First-principles data

Task: estimate the LAK on r²SCAN geometries result for an O atom (bonded to 1 Ga and 2 Zn; 2.97 Å from the defect) at an O vacancy holding one H (charge -1; as H on metal; the missing O was bonded to 2 Ga and 1 Zn; nearest metals Ga at 1.4 Å, Ga at 2.0 Å, Zn at 2.0 Å, Ga at 3.3 Å and Ga at 3.5 Å) in a-Ga-Zn-O (cation ratio Ga:Zn = 1:1) (remark: such values missed their lab check; a learned potential made the glass; metals trap two of the electrons; includes a lasting rearrangement of the glass).
Answer: oxygen-17 quadrupolar coupling C_Q -3.66 MHz

Q: What does HSE06 on r²SCAN geometries give for an O atom (bonded to 3 Ga at 1.84 to 1.90 Å) in a-In-Ga-O (cation ratio In:Ga = 1:5) (defect-free, quenched sample 6) (remark: such values missed their lab check; a learned potential made the glass)?
A: The oxygen-17 quadrupolar coupling C_Q is 6.17 MHz.

Q: What does LAK on r²SCAN geometries give for an O atom (bonded to 2 In and 1 Ga; to 2 In and 2 Ga without the defect; 3.19 Å from the defect) at an O vacancy holding two H (charge +2; as one H on metal and a hydroxyl; the missing O was bonded to 2 In and 1 Ga; nearest metals Ga at 1.9 Å, In at 2.2 Å, In at 2.2 Å, In at 3.4 Å and In at 3.7 Å) in a-In-Ga-O (cation ratio In:Ga = 2:1) (remark: such values missed their lab check; a learned potential made the glass)?
A: The oxygen-17 quadrupolar coupling C_Q is 3.45 MHz.

Q: What does LAK on r²SCAN geometries give for an O atom (bonded to 4 Zn; 3.18 Å from the defect) at an O vacancy (charge 0; the missing O was bonded to 3 In and 1 Zn; nearest metals Zn at 1.8 Å, In at 1.8 Å, In at 2.5 Å, In at 2.7 Å and Zn at 3.8 Å) in a-In-Zn-O (cation ratio In:Zn = 2:1) (remark: such values missed their lab check; a learned potential made the glass)?
A: The oxygen-17 quadrupolar coupling C_Q is 1.13 MHz.

Q: What does r2SCAN meta-GGA give for an O atom (bonded to 2 In and 1 Ga at 1.82 to 2.48 Å) in amorphous indium gallium zinc oxide with an atomic ratio of In:Ga:Zn = 1:4:1 (defect-free, quenched sample 7) (remark: such values missed their lab check; a learned potential made the glass; the sign means little, as η is near 1)?
A: The oxygen-17 quadrupolar coupling C_Q is 4.75 MHz and the electric-field-gradient (EFG) asymmetry η is 0.91.

Q: What does LAK on r²SCAN geometries give for an O atom (bonded to 1 In and 2 Ga; 2.65 Å from the defect) at an O vacancy holding one H (charge -1; as H on metal; the missing O was bonded to 1 In and 2 Ga; nearest metals Ga at 1.7 Å, In at 1.8 Å, Ga at 2.1 Å, Ga at 3.0 Å and Ga at 3.5 Å) in amorphous indium gallium zinc oxide with an atomic ratio of In:Ga:Zn = 2:3:1 (remark: such values missed their lab check; a learned potential made the glass; the structure isn't a minimum in HSE06; metals trap two of the electrons, and in HSE06 such forms are almost never as stable as charge +1; includes a lasting rearrangement of the glass)?
A: The oxygen-17 quadrupolar coupling C_Q is 4.76 MHz.

Task: estimate the r2SCAN meta-GGA result for an O atom (bonded to 2 In and 1 Ga at 1.84 to 2.12 Å) in a-In-Ga-O (cation ratio In:Ga = 1:2) (defect-free, quenched sample 3) (remark: such values missed their lab check; a learned potential made the glass).
Answer: oxygen-17 quadrupolar coupling C_Q 4.34 MHz and electric-field-gradient (EFG) asymmetry η 0.25

Q: What does r2SCAN meta-GGA give for an O atom (bonded to 2 In and 2 Zn; to 2 In and 3 Zn without the defect; 2.58 Å from the defect) at an O vacancy holding one H (charge -1; as H on metal; the missing O was bonded to 3 In and 1 Zn; nearest metals In at 2.0 Å, In at 2.0 Å, Zn at 2.3 Å, In at 2.5 Å and In at 3.7 Å) in amorphous indium gallium zinc oxide with an atomic ratio of In:Ga:Zn = 5:1:3 (remark: such values missed their lab check; a learned potential made the glass; it may ionize in a larger cell; metals trap two of the electrons, and in HSE06 such forms are almost never as stable as charge +1)?
A: The oxygen-17 quadrupolar coupling C_Q is 2.00 MHz and the electric-field-gradient (EFG) asymmetry η is 0.57.

Task: estimate the r2SCAN meta-GGA result for an O atom (bonded to 1 Ga and 2 Zn; 3.15 Å from the defect) at an O vacancy with one H 2.1 Å away (charge +1; as H on metal; the missing O was bonded to 3 Ga; the metals nearest to the vacant site are Ga at 1.9 Å, Ga at 2.2 Å, Ga at 2.4 Å, Zn at 2.6 Å and Zn at 2.7 Å) in a-Ga-Zn-O (cation ratio Ga:Zn = 1:2) (remark: such values missed their lab check; a learned potential made the glass; the sign means little, as η is near 1).
Answer: oxygen-17 quadrupolar coupling C_Q 5.25 MHz and electric-field-gradient (EFG) asymmetry η 0.93

Q: What does HSE06 on r²SCAN geometries give for an O atom (bonded to 3 Ga at 1.85 to 1.97 Å) in a-Ga-Zn-O (cation ratio Ga:Zn = 5:1) (defect-free, quenched sample 4) (remark: such values missed their lab check; a learned potential made the glass)?
A: The oxygen-17 quadrupolar coupling C_Q is 3.65 MHz.

Q: What does HSE06 on r²SCAN geometries give for an O atom (bonded to 3 In and 1 Zn; 3.25 Å from the defect) at an O vacancy with one H 2.6 Å away (charge -1; as H on metal; the missing O was bonded to 2 In and 1 Zn; the metals nearest to the vacant site are In at 1.5 Å, In at 1.9 Å, Zn at 3.3 Å, Zn at 3.4 Å and Zn at 3.5 Å) in a-InGaZnO4 at a low density of 5.53 g/cm³ (remark: such values missed their lab check; a learned potential made the glass; the structure isn't a minimum in HSE06; metals trap two of the electrons, and in HSE06 such forms are almost never as stable as charge +1)?
A: The oxygen-17 quadrupolar coupling C_Q is -1.64 MHz.

Task: estimate the HSE06 on r²SCAN geometries result for an O atom (bonded to 1 In and 2 Zn; 3.20 Å from the defect) at interstitial H (charge -1; as a hydroxyl; nearest metals Ga at 2.4 Å, Ga at 2.5 Å, In at 2.6 Å, In at 2.7 Å and Zn at 3.2 Å) in amorphous indium gallium zinc oxide with an atomic ratio of In:Ga:Zn = 3:1:2 (remark: such values missed their lab check; a learned potential made the glass; it may ionize in a larger cell; metals trap two of the electrons, and in HSE06 such forms are almost never as stable as charge +1).
Answer: oxygen-17 quadrupolar coupling C_Q 2.57 MHz

Q: What does r2SCAN meta-GGA give for an O atom (bonded to 4 In at 2.07 to 2.32 Å) in amorphous indium gallium zinc oxide with an atomic ratio of In:Ga:Zn = 3:2:1 (defect-free, quenched sample 3) (remark: such values missed their lab check; a learned potential made the glass)?
A: The oxygen-17 quadrupolar coupling C_Q is 2.66 MHz and the electric-field-gradient (EFG) asymmetry η is 0.55.

Q: What does r2SCAN meta-GGA give for an O atom (bonded to 3 In and 1 Ga; 3.88 Å from the defect) at interstitial H (charge -1; as H on metal; nearest metals In at 1.8 Å, In at 1.9 Å, Ga at 2.8 Å, In at 3.1 Å and In at 3.4 Å) in a-In-Ga-O (cation ratio In:Ga = 3:1) (remark: such values missed their lab check; a learned potential made the glass; usually not the lowest form at this charge)?
A: The oxygen-17 quadrupolar coupling C_Q is -2.38 MHz and the electric-field-gradient (EFG) asymmetry η is 0.53.

Q: What does r2SCAN meta-GGA give for an O atom (bonded to 1 Ga and 3 Zn at 1.92 to 2.12 Å) in amorphous Ga-Zn oxide (Ga:Zn = 2:1) (defect-free, quenched sample 5) (remark: such values missed their lab check; a learned potential made the glass)?
A: The oxygen-17 quadrupolar coupling C_Q is -1.34 MHz and the electric-field-gradient (EFG) asymmetry η is 0.65.

Task: estimate the r2SCAN meta-GGA result for an O atom (bonded to 3 In; 2.87 Å from the defect) at an O vacancy holding two H (charge 0; as two H on metals; the missing O was bonded to 1 In and 2 Ga; nearest metals Ga at 2.0 Å, Ga at 2.2 Å, In at 2.7 Å, In at 3.4 Å and In at 3.6 Å) in amorphous In-Ga-Zn oxide (In:Ga:Zn = 3:1:1) (remark: such values missed their lab check; a learned potential made the glass).
Answer: oxygen-17 quadrupolar coupling C_Q 3.56 MHz and electric-field-gradient (EFG) asymmetry η 0.74